GeTa3C3Sn [Amm2]
functional: DFT-LDA
electronic density of states near the Fermi level (within about 0.2 eV): 0.377 states/eV per atom

CuCa2O3 [Immm], using the Sr2CuO3 cell parameters
functional: r²SCAN
electronic density of states near the Fermi level (within about 0.2 eV): 0.127 states/eV per atom

ZrNbMo2Ge2 [P4mm]
functional: LDA (VWN)
electronic density of states near the Fermi level (within about 0.2 eV): 0.677 states/eV per atom

MnNb5 [Cmmm]
functional: r²SCAN
electronic density of states near the Fermi level (within about 0.2 eV): 0.931 states/eV per atom